First-principles data

| crystal | symmetry | case | theory | remark | result |
|---|---|---|---|---|---|
| hydroxylated monoclinic ZrO2(-111), with 4.5 bridging OH per nm² | - | B atom (in BCl2; bonded to 2 Cl, and to 2 O of the surface) of the adsorbed product of the step O-H* + BCl3 → O-BCl2* + HCl, coverage 0.75 per nm² | PBEsol ΔSCF on r2SCAN+rVV10 geometries | not checked against measurements; the product may have lower forms | ΔBE(B 1s) vs. gas-phase BCl3 (reference B bonded to 3 Cl) -3.04 eV |
| MgO | Fm-3m | B on Mg's site next to Li on Mg's site, charge 0, atom: B with 3 O at 1.40 to 1.43 Å, 2 Mg at 2.41 Å and 1 Li at 2.43 Å, part of the defect | r2SCAN ΔSCF | such values missed their lab check, which had only other elements | B 1s binding energy minus that of boron substituting for magnesium in charge state +1 -0.64 eV; initial-state contribution to the B 1s core-level shift relative to substitutional B on the Mg site in charge state +1 -0.68 eV; final-state screening term in ΔE_B(B 1s) relative to B_Mg(q = +1) 0.04 eV |
| alpha-quartz SiO2 | P3221 | B on Si's site next to Mg on Si's site, charge -1, atom: B with 3 O at 1.36 to 1.38 Å, part of the defect | r2SCAN ΔSCF | such values missed their lab check, which had only other elements | B 1s binding energy minus that of boron substituting for silicon in charge state -1 1.08 eV; initial-state contribution to the B 1s core-level shift relative to substitutional B on the Si site in charge state -1 1.01 eV; final-state screening term in ΔE_B(B 1s) relative to B_Si(q = -1) 0.07 eV |
| cubic BAs | - | boron-site copper, charge -2, atom: B with 4 As at 2.05 to 2.08 Å, 3.4 Å from the defect | PBEsol ΔSCF on r2SCAN geometries | such values missed their lab check, which had only other elements; one k-point can split like atoms by about 0.3 eV | B 1s XPS chemical shift relative to the defect-free host -0.86 eV |
| gaseous borazine | - | B atom (bonded to H and 2 N; one of 3 alike), isolated molecule | all-electron r2SCAN ΔSCF on r2SCAN+rVV10 geometries | - | ΔBE(B 1s) vs. gas-phase BCl3 (reference B bonded to 3 Cl) -3.84 eV |
| wurtzite AlN | P63mc | B on Al's site next to Ga on Al's site, charge 0, atom: B with 4 N at 1.66 to 1.69 Å, part of the defect | r2SCAN ΔSCF | such values missed their lab check, which had only other elements | B 1s binding energy minus that of boron substituting for aluminum in charge state 0 -0.02 eV; initial-state contribution to the B 1s core-level shift relative to substitutional B on the Al site in charge state 0 -0.02 eV; final-state screening term in ΔE_B(B 1s) relative to B_Al(q = 0) 0.00 eV |
| bare Ir(111) | - | B atom (bonded to 3 C, and to 3 Ir of the surface) of intact adsorbed BMe3, coverage 0.98 per nm² | r2SCAN ΔSCF on r2SCAN+rVV10 geometries | not checked against measurements; at best metastable, as a reacted form is lower | core-level B 1s binding-energy shift (relative to B bonded to 3 C in gaseous BMe3, after adding the adsorbate-free surface's work function) -1.29 eV; initial-state part of the B 1s shift (relative to B bonded to 3 C in gaseous BMe3, after adding the adsorbate-free surface's work function) 2.28 eV; final-state (screening) part of the B 1s shift (relative to B bonded to 3 C in gaseous BMe3, after adding the adsorbate-free surface's work function) -3.57 eV |
| HfO2(001) (monoclinic, fluorinated, bridging F: 7.6 nm⁻²) | - | B atom (bonded to 4 H and B; 1.8 Å above the adsorbate-free surface's top heavy atom) of intact adsorbed B2H6, coverage 0.95 per nm² | HSE06 ΔSCF on r2SCAN+rVV10 geometries | not checked against measurements; one of several forms of this termination; the surface is metastable, as it has a lower form; at best metastable, as a reacted form is lower | B 1s binding energy shift relative to B bonded to 4 H and B in gas-phase B2H6 -0.29 eV |